CS2 (space group P42/mnm), at 1.5 GPa; r2SCAN+D3(BJ) (remark: doubtful); hole mass (harmonic mean over directions) 0.829 m_e
HfCr3C2N2 (space group R-3m); PET-OMat-S (machine-learned potential) (remark: not the ground state; without LO-TO splitting); highest zone-center phonon frequency 634 cm⁻¹
CoIr2Pd3 (space group R32); DFT-HSE06 (remark: doubtful: the cell isn't fully relaxed); density of states within about 0.2 eV of the Fermi level 0.622 states/eV per atom; spin polarisation near the Fermi level -47.37 %; largest spin moment on one atom 2.392 μB
Hf2Mo2C3 (space group R-3m); PBEsol+DMFT; largest lasting moment of a d shell in the paramagnet 0.083 μB; largest instantaneous moment of a d shell 1.735 μB; mass enhancement of the quasiparticles 1.044
Fe2AsI (space group R3m), at 6 GPa; rev-vdW-DF2; lattice constant a 3.575 Å; lattice constant c 19.58 Å; density 7.208 g/cm³; mean distance to the nearest neighbour 2.364 Å; shortest distance from As to its first shell of neighbours 2.308 Å; longest distance from As to its first shell of neighbours 2.397 Å
ordered AlGaS2.5Se0.5 (space group C2), +1.5% biaxial strain in the (001) plane; DFT-PBEsol; volume 18.4 Å³ per atom
Pb2CdS2Se (space group C2/m); SOGGA; hole mass (harmonic mean over directions) 0.216 m_e
ordered Zr0.75Ti0.25Sb0.5As0.5 (space group P-6m2); PBEsol+DMFT; largest lasting moment of a d shell in the paramagnet 0.116 μB; largest instantaneous moment of a d shell 1.639 μB; mass enhancement of the quasiparticles 1.086
ScPt3Ge (space group P4mm), on the lattice of YPt3Ge; HSE12s; density of states within about 0.2 eV of the Fermi level 0.321 states/eV per atom
B6P5As (space group Cm), +3.38% shear strain between [001] and [010]; GFN1-xTB (tight binding); hole mass (harmonic mean over directions) 0.241 m_e; energy relative to the unstrained cell 6.080 meV/atom; shear stress 4.744 GPa
Mg3Y3RhAgZn (space group P-6); PET-MAD-S 1.6 (machine-learned potential) (remark: without LO-TO splitting); highest zone-center phonon frequency 250 cm⁻¹
A15 V3Ni, on the lattice of V3Ir; LDA (VWN) (remark: doubtful); net magnetic moment 0.00 μB per atom
YAgSSe (space group P21), at 4 GPa; DFT-PBEsol; hole mass (harmonic mean over directions) 0.435 m_e
NaNbO3 (space group P4mm); DFT-PBEsol (remark: doubtful); mean electron effective mass 0.41 electron masses
Ta4CuAgGa2 (space group Pm); PET-OMat-S (machine-learned potential); volume 16.9 Å³ per atom
BaMnOsO6 (space group P312), -1.5% biaxial strain in the (0001) plane; DFT-r2SCAN; computed band gap 0.00 eV